substitutional Re on the W site in amorphous W36Si14N50, averaged over the different sites | RPBE on r2SCAN geometries (remark: not checked against measurements; a learned potential made the glass) | E_sub (vs. bulk Re and bulk W) 0.28 eV
amorphous indium gallium zinc oxide with an atomic ratio of In:Ga:Zn = 5:1:6, In atom (bonded to 5 O; 2.94 Å from the defect) at an O vacancy holding two H (charge +2; as one H on metal and a hydroxyl; the missing O was bonded to 2 In and 1 Ga; nearest metals Ga at 1.8 Å, In at 2.3 Å, In at 2.4 Å, Zn at 3.4 Å and Zn at 3.7 Å) | r2SCAN (remark: not checked against measurements; a learned potential made the glass; without the cell's charged background, about 0.2 eV higher per unit of positive charge; with the core hole its sign may differ) | initial-state contribution to the In 1s binding energy shift from the average over In atoms in the defect-free film 0.00 eV | initial-state In 1s core-level binding energy shift relative to the same atom in the defect-free structure -0.17 eV
hexagonal lanthanum(III) oxide (P-3m1), vacancy–fluorine complex (V_La–F_O), charge -3, spin 1/2, on the O site with 4 La at a mean 2.39 Å, about Cs symmetry, nucleus: La with 6 O at 2.38 to 2.73 Å and 1 F at 2.48 Å, with the most spin, mean of 2 alike | PBEsol on HSE06 geometries (remark: hardly checked against measurements for such a metal; the orbital term is left out, and may be large; the isotropic part lacks core polarization) | ¹³⁹La isotropic hyperfine coupling constant 0.91 MHz | anisotropic HF constant b of ¹³⁹La (defined by A∥ = a + 2b) 5.61 MHz
gas-phase abstraction Ir(Me-amd)(CO)2 + Cl → Ir(CH3NC(CH2)NCH3)(CO)2 + HCl, Me-amd: N,N'-dimethylacetamidinate | ωB97X-D3(BJ) | entropy of reaction at 298 K and 1 bar 19.4 J/(mol K) | ΔZPE_rxn -17.6 kJ mol⁻¹
monoclinic hafnium dioxide, tin–silicon complex (Sn_Hf–Si_Hf), charge -1, spin 1/2, about C1 symmetry, nucleus: O with 2 Hf at 2.01 to 2.11 Å and 1 Sn at 2.07 Å, 2.07 Å from the atom with the most spin | PBEsol on HSE06 geometries (remark: this charge is never the stable one) | isotropic ¹⁷O hyperfine constant A_iso -48.8 MHz | ¹⁷O anisotropic HFCC A_aniso (A∥ = A_iso + 2A_aniso) -9.64 MHz | ¹⁷O quadrupolar coupling constant CQ -2.05 MHz | local spin population from Voronoi analysis 0.064 electrons
amorphous HfO2 on amorphous In3GaZn2O8, O atom (bonded to 2 Zn at 1.97 to 2.04 Å, 1 Hf at 2.09 Å and 1 In at 2.17 Å; 2.1 Å from the defect's centre; 1.2 Å into the amorphous In3GaZn2O8 from the interface) at an O vacancy with added NH (charge +6; 0.7 Å into the amorphous In3GaZn2O8 from the interface) in a stack | PBEsol ΔSCF on HSE06 geometries (remark: atoms' shifts narrowly missed their lab check; one small model of the interface; includes a wider rearrangement of the stack; atoms move off their sites; the passivant doesn't stay bonded at the defect; a lower structure may be missing) | O 1s chemical shift from the average binding energy in the bulk-like region of the amorphous In3GaZn2O8 in the absence of the defect 0.33 eV | initial-state component of the O 1s binding-energy shift, referenced to the average peak position inside the pristine a-In3GaZn2O8 0.29 eV | final-state contribution to the O 1s core-level shift relative to the mean line inside defect-free amorphous In3GaZn2O8 0.04 eV
p(2×2) buckled-dimer reconstruction of clean Ge(100), band of the antisymmetric N-C stretch of CH3 bonded to N (mixed with the rock of CH3 bonded to N; the higher in wavenumber of 2 such; 4 modes per cell) at the reacting site after the step Hf(NMe2)4 → Hf(NMe2)3* + NMe2*, 1.3 nm² supercell | r2SCAN+rVV10 (remark: the product may have lower forms) | ω_harm (intensity-weighted mean) 1168 cm^-1 | harmonic wavenumber after deuteration (H → D) 1168 cm^-1
product complex of the gas-phase ligand exchange Mo(CH2CHCH2)Cp(CO)2 + SiH2Cl2 → MoHCp(CO)2 + SiHCl2CH2CHCH2, multiplicity: singlet | ωB97M-V//ωB97X-D3(BJ) (remark: not checked against measurements) | H_rel (298 K, separated reactants as zero) -39.0 kJ mol⁻¹
OH-terminated MgO(111) (initial bridging hydroxyl density 13.1 nm⁻²) with 3.3 OH/nm² exchanged for F, removal of one surface atom as MgF2(g), surface unit cell of 0.92 nm² | HSE06//r2SCAN+rVV10 (remark: not checked against measurements; an upper bound) | E_removal (easiest site found, any ligands from the surface) 7.13 eV
Nb4N3 (I4/mmm), La migration by the vacancy mechanism, on Nb's site, paired with a vacancy of Nb | RPBE on r2SCAN geometries (remark: the same calculation in r2SCAN missed its lab check) | extrinsic diffusion activation energy (fixed vacancy concentration) 3.00 eV
initially adsorbate-free 4H-SiC(11-20) bearing 3.7 adsorbed HF per nm², surface unit cell of 1.07 nm² | r2SCAN+rVV10 (remark: from a provisional projection) | pre-modification mean ICOHP of the back bonds to C that survive, at surface Si that becomes bonded to 1 added F -8.46 eV | mean ICOHP of the intact Si–C back bonds after modification, for surface Si bonded to 1 added F -7.55 eV
SiO2/4H-SiC(11-20) stack, Si atom (bonded to 3 C at 1.87 to 1.88 Å and 1 Si at 2.17 Å; bonded to the added Si; 1.9 Å into the 4H-SiC from the interface) at Si on C's site (charge 0; 3.7 Å into the 4H-SiC from the interface) in a stack | r2SCAN ΔSCF on HSE06 geometries (remark: atoms' shifts narrowly missed their lab check; one small model of the interface; the frozen core made Si's shifts 12% too large in test molecules) | Si 2p CLS vs. the same atom with the defect absent -0.71 eV
ordered Ga0.75Al0.25P (P-43m), palladium atom occupying a gallium lattice site (Pd_Ga), ordered alloy, chemical potentials referenced to the elemental phases | HSE06 (remark: a hybrid suits this metal reservoir poorly; not checked against measurements) | formation energy with the Fermi level at midgap 2.09 eV | most stable charge state with the Fermi level at midgap -1 e | defect formation energy at the valence band maximum (q = +1) 1.87 eV | defect formation energy at the valence band maximum (q = 0) 2.24 eV | defect formation energy at the valence band maximum (q = -1) 3.23 eV | defect formation energy at the valence band maximum (q = -2) 4.61 eV
theta-Al2O3 (C2/m), Hf on Al's site, charge 0, spin 1/2, on the Al site with 6 O at a mean 1.93 Å, about Cs symmetry, nucleus: Al with 6 O at 1.84 to 2.00 Å, 4.39 Å from the atom with the most spin | PBEsol on HSE06 geometries (remark: the sign means little, as η is near 1) | ²⁷Al quadrupolar coupling constant 4.19 MHz
ordered Mg0.25Zn0.75Se (P-43m), rhenium atom occupying a zinc lattice site (Re_Zn), ordered alloy, chemical potentials referenced to the elemental phases | HSE06 (remark: a hybrid suits this metal reservoir poorly; not checked against measurements) | formation energy with the Fermi level at midgap 4.37 eV | most stable charge state with the Fermi level at midgap 1 e | defect formation energy at the valence band maximum (q = +3) 2.28 eV | defect formation energy at the valence band maximum (q = +2) 2.33 eV | defect formation energy at the valence band maximum (q = +1) 3.05 eV | defect formation energy at the valence band maximum (q = 0) 4.43 eV
bare α-quartz SiO2(0001), closed by siloxane bridges, reaction Sn(NMe2)4 → Sn(NMe2)3* + NMe2* (dissociative adsorption), surface cell area 1.44 nm² | RPBE//r2SCAN+rVV10 (remark: r2SCAN+rVV10 missed its lab check on barriers; another bond may react more easily; may be largely strain) | reverse barrier 0.11 eV
Mg diffusion along the Σ17 (410)[001] symmetric tilt grain boundary in fcc Cu | RPBE (remark: the same calculation in r2SCAN missed its lab check) | Q ∥ [1-40] (incl. any defect formation) 1.91 eV
oxidation of the Ge–Si bond in GeH2(OH)-SiH3 (a cluster model of SiGe) by aqueous H2O2 in the presence of HCl, 3 extra waters included explicitly, relative to the preassociated etchant at 1 M, multistep oxidation path | ωB97M-V/SMD//B3LYP-D4 (remark: this method missed its lab check; no saddle was found, so a constrained structure stands in for it) | ΔE_elec of the Ge–Si bond-breaking transition state TS2 vs. separated reactants 12.8 kJ mol⁻¹
α-PdCl2(110), reaction Pd(Me2amd)* + Cl* → Pd vacancy + PdCl(Me2amd)(g) (Me2amd = N,N'-dimethylacetamidinate) at a top Pd atom (originally bonded to 4 Cl), 1.55 nm² cell | rev-vdW-DF2//r2SCAN+rVV10 (remark: not checked against measurements) | desorption energy of the volatile etch product 3.75 eV
amorphous In-Zn-O with In:Zn = 1:2, In atom (bonded to 6 O; 3.80 Å from the defect) at interstitial H (charge -1; as H on metal; nearest metals Zn at 1.6 Å, In at 1.9 Å, Zn at 2.1 Å, Zn at 2.6 Å and Zn at 3.2 Å) | LAK on r2SCAN geometries (remark: such values missed their lab check, which had only other elements; a learned potential made the glass; usually not the lowest form at this charge) | ¹¹⁵In NMR quadrupolar coupling parameter C_Q 159 MHz
m-zirconium oxide, vacancy–niobium complex (V_O–Nb_Zr), charge -2, spin 1/2, on the O site with 4 Zr at a mean 2.21 Å, about C1 symmetry, nucleus: O with 3 Zr at 2.04 to 2.17 Å, 3.55 Å from the atom with the most spin | PBEsol on HSE06 geometries | isotropic ¹⁷O hyperfine constant A_iso -6.38 MHz | ¹⁷O anisotropic HFCC A_aniso (A∥ = A_iso + 2A_aniso) -3.17 MHz | local spin population from Voronoi analysis 0.031 electrons
β-Si3N4(0001) with 6.0 NH2 and 6.0 NH per nm², band of the N-H stretch of weakly hydrogen-bonded NH bonded to two Si (one mode per cell) at the reacting site after the step N-H* + SiHCl3 → N-SiHCl2* + HCl, 1.5 nm² cell | r2SCAN+rVV10 (remark: the product may have lower forms) | average length of the stretching bonds 1.016 angstrom | k∥ (Cartesian, interatomic, along the bond) 39.9 eV/Å² | hydrogen-bonded H···N separation 2.47 angstrom
non-crystalline Ni30Al45O25, melt-quench model | PBEsol (remark: its elements have begun to separate, so it may depend on the cell's size; a learned potential made the glass) | density of states at the Fermi level 0.30 states/(eV atom)
gas-phase dissociation VPhCl3⁺ → VPhCl2 + Cl⁺ | ωB97M-V//ωB97X-D3(BJ) (remark: not checked against measurements) | dissociation energy (T = 0 K) 7.64 eV